Simulation summary

Task: estimate the HSE06 (partly with r2SCAN force constants) + T-matrix and Boltzmann transport result for a substitutional Ga impurity at the Mg site in B1 MgO (charge +1, no free-carrier scattering, 1e20 defects/cm³) (remark: the same calculation in r2SCAN missed its lab check on dopants that give free carriers; the defect's scattering is probably a little low).
Answer: relative lowering of the 300 K lattice thermal conductivity 18 % and thermal resistivity increment ΔW (300 K) 4.0 m K/kW

Q: What does r2SCAN + T-matrix and Boltzmann transport give for a K interstitial in diamond cubic Si (charge +1, no free-carrier scattering, 1e20 defects/cm³) (remark: this method missed its lab check on dopants that give free carriers)?
A: The relative lowering of the 300 K lattice thermal conductivity is 47 % and the thermal resistivity increment ΔW (300 K) is 5.3 m K/kW.

Task: estimate the r2SCAN + T-matrix and Boltzmann transport result for Co on Al's site in alpha-Al2O3 (R-3c) (neutral, 1e20 defects/cm³, averaged over directions) (remark: this method missed its lab check).
Answer: relative lowering of the 300 K lattice thermal conductivity 7.0 % and thermal resistivity increment ΔW (300 K) 1.9 m K/kW

Q: What does r2SCAN + T-matrix and Boltzmann transport give for a Na interstitial in cubic GaAs (charge +1, no free-carrier scattering, 1e20 defects/cm³) (remark: this method missed its lab check on dopants that give free carriers; the defect's scattering is probably a little low)?
A: The relative lowering of the 300 K lattice thermal conductivity is 25 % and the thermal resistivity increment ΔW (300 K) is 7.9 m K/kW.